Computed values

cobalt monosilicide (CoSi) (space group No. 198), self-supporting film (orientation (100), thickness 0.22 nm), 4 atomic layers, both surfaces Co/Si-terminated and cleaved 0.87 Å above the next Co/Si layer by RPBE on rescaled r²SCAN geometries (remark: not checked against measurements; the relaxation wasn't fully converged) → excess energy over the bulk crystal (0 K) 1.040 eV/atom, excess energy per nominal surface area (0 K) 1.68 J/m²
zirconium nitride (ZrN) (space group No. 225), self-supporting film (orientation (111), thickness 1.19 nm), 9-layer slab, Zr-terminated on both sides by RPBE on rescaled r²SCAN geometries (remark: not checked against measurements) → excess energy over the bulk crystal (0 K, surplus atoms referred to Zr metal) 0.211 eV/atom, excess energy per nominal surface area (0 K, surplus atoms referred to Zr metal) 1.65 J/m²
osmium (Os) (space group No. 194), self-supporting film (orientation (10$\bar{1}$0), thickness 0.71 nm), 6-atomic-layer slab, Os-terminated on both sides with an unrelaxed first interlayer spacing of 0.79 Å by RPBE on rescaled r²SCAN geometries (remark: not checked against measurements) → excess energy over the bulk crystal (0 K) 0.790 eV/atom, excess energy per nominal surface area (0 K) 3.15 J/m²
molybdenum phosphide (MoP) (space group No. 187), freestanding NW (wire axis ∥ [0001], D = 0.48 nm), 4 atoms per unit cell, composition Mo$_2$P$_2$ by RPBE on rescaled r²SCAN geometries (remark: not checked against measurements; partly reconstructed from the ideal cut) → excess energy over the bulk crystal (0 K) 1.391 eV/atom, excess energy per nominal surface area (0 K) 1.83 J/m²
Al (space group Fm-3m), free-standing 2.96 nm thick (110) film, 21 atomic layers by RPBE on rescaled r²SCAN geometries (remark: not checked against measurements) → excess energy over the bulk crystal (0 K) 0.064 eV/atom, excess energy per nominal surface area (0 K) 0.92 J/m²
niobium (Nb) (space group No. 229), freestanding NW (wire axis ∥ [100], D = 0.65 nm), 6 atoms per unit cell by RPBE on rescaled r²SCAN geometries (remark: not checked against measurements) → excess energy over the bulk crystal (0 K) 1.413 eV/atom, excess energy per nominal surface area (0 K) 1.98 J/m²
tantalum nitride (TaN) (space group No. 187), self-supporting film (orientation (0001), thickness 0.72 nm), 5-layer slab, Ta-terminated on both sides by PBEsol on rescaled r²SCAN geometries (remark: not checked against measurements) → excess energy over the bulk crystal (0 K, surplus atoms referred to Ta metal) 0.629 eV/atom, excess energy per nominal surface area (0 K, surplus atoms referred to Ta metal) 3.41 J/m²
platinum (Pt) (space group No. 225), freestanding NW (wire axis ∥ [111], D = 0.44 nm), 7 atoms per unit cell by RPBE on rescaled PBEsol geometries (remark: not checked against measurements) → excess energy over the bulk crystal (0 K) 1.627 eV/atom, excess energy per nominal surface area (0 K) 1.86 J/m²